Within ωB97M-V without VV10//ωB97X-D3(BJ), gaseous Rh(NMe2)3 (name: tris(dimethylamido)rhodium) (remark: not checked against measurements) is found to have a mean static electronic polarizability of 23.9 Å³. the Ni vacancy on Ni/Si-terminated δ-Ni2Si(101) (ideal cut, lowest-energy termination) was studied in DFT (PBEsol) (remark: not checked against measurements), where its effective formation energy (against the bulk, stoichiometric crystal at 300 °C) equals 0.38 eV. Within HISS, Mn_{Si} in zinc blende Si0.5Ge0.5 (ordered-alloy cell, N↑ − N↓ equivalent to 4 μB with defect charge -1 and 5 μB with defect charge -2) (remark: from an extrapolated curve; such barriers missed their lab check, and real ones can be far lower) is found to have a classical capture barrier from the configuration-coordinate curves (hole capture at charge -2) of 1.18 eV. NF3/α-quartz SiO2(0001) (bare, Si–O–Si-terminated) (adsorbed without dissociation, 0.70/nm²) was studied in r2SCAN+rVV10, where its shortest nonbonded distance from adsorbate F to surface Si equals 3.31 Å and its largest change in F-N bond length on adsorption equals 0.004 Å.